crystal	symmetry	case	experiment	theory	remark	result
ordered ScAl0.5In0.5O3	R3	-	-	GGA-PBEsol	-	formation energy -2.97 eV/atom
θ-Al2Cu(101) surface	I4/mcm	film thickness 9.5 Å	-	GGA-PBE	-	work function 4.52 eV
bismuth telluride	R-3m	sheet, 2 monolayers	Bi2Te3 (R-3m): electron affinity = 5.2 eV	HSE06@PBE	-	electron affinity 4.25 eV
ordered In0.5Ga0.5AlO3	R3	Ga_i⁰, supercell of 40 atoms	-	revPBE+D3(BJ)	-	computed widest gap near the Fermi level 1.808 eV; computed gap between filled and empty levels 0.000 eV
TaNbO5	Pmn21	-	-	GGA-PBE	-	volume 14.2 Å³/atom
tin disulfide	-	sheet	-	RPBE+D3	-	electron affinity 5.10 eV
K	Im-3m	neutral K vacancy, 32-atom cell	-	GGA-PBEsol	-	mean outward shift of the defect site's first shell of neighbours -0.241 Å; largest shift of a host atom 0.241 Å
InCu3O2(0001) surface	R-3m	film thickness 6.5 Å	-	GGA-PBE	-	electron affinity 3.76 eV
B2 SiRu	-	-	-	GGA-PBEsol	doubtful	density of states within about 0.2 eV of the Fermi level 0.127 states/eV per atom
RuCoAl12	Amm2	V_Al⁰ (next to 9 Al and 2 Ru), pure-element reservoirs, 28-atom supercell	-	GGA-PBE	-	formation energy 0.90 eV
β-lithium aluminide	Fd-3m	Li_i⁰, Al-rich case, periodic cell with 32 atoms	-	PET-OMat-S (machine-learned potential)	-	formation energy 1.95 eV
Co3ZnSi5	P3m1	Co_Zn⁰, pure-element reservoirs, 36-atom supercell	-	GGA-PBE	-	formation energy -0.12 eV
SnGe2SiO8	Cmm2	-	-	HSEsol	-	computed widest gap near the Fermi level 3.176 eV; computed gap between filled and empty levels 3.176 eV
Si4CGe3	R3m	neutral Si vacancy (site 3 of 4), 32-atom cell	-	DFT-LDA	-	density of states within about 0.4 eV of the Fermi level 0.196 states/eV per atom
ordered Sc0.5Ga0.5N(010) surface	Pmmn	film thickness 6.7 Å	-	revTPSS	doubtful: it includes the strain energy of another functional's geometry	surface energy 1.09 J/m2
Ga3AsP2	Cmc21	(100) surface, 5.8 Å film	-	HSE06@PBE	-	computed band gap 1.64 eV
L10 NiCu(110) surface	-	film thickness 14.0 Å	-	WC	-	density of states within about 0.2 eV of the Fermi level 1.598 states/eV per atom
rock salt barium telluride(110) surface	-	film thickness 9.8 Å	BaTe (cubic, Fm-3m): electron affinity = 1.43 eV (298 K)	GGA-PBEsol	-	electron affinity 2.58 eV
ZrSnGe4Si2O16	Cm	-	-	MACE-MPA-0+D3(BJ) (machine-learned potential)	-	volume 9.9 Å³/atom
PtFeCo6	Fm-3m	-	-	PET-OMat-S (machine-learned potential)	-	formation energy -0.02 eV/atom
zinc blende mercury selenide(110) surface	F-43m	film thickness 4.3 Å	bulk HgSe (F-43m): band gap = 0.0 eV (zero-gap material)	HSE06 hybrid DFT	-	computed smallest direct gap 1.881 eV
Ta2Nb4C3	C2/m	-	-	DFT-LDA	-	lattice constant a 11.19 Å; lattice constant b 3.087 Å; lattice constant c 7.257 Å; density 10.51 g/cm³; mean distance to the nearest neighbour 2.164 Å; β of the conventional cell 103.9 °
PtSTe	-	sheet	-	r2SCAN meta-GGA	doubtful	ionization energy 6.56 eV
Cs2SnI6	Fm-3m	(111) surface, 7.0 Å film	-	GGA-PBEsol	-	computed band gap 0.67 eV